SevenNet-l3i5 (machine-learned potential) run on Zr2NbWN4 (space group C2/m, No. 12) finished: cell volume per atom = 11.5 Å³ per atom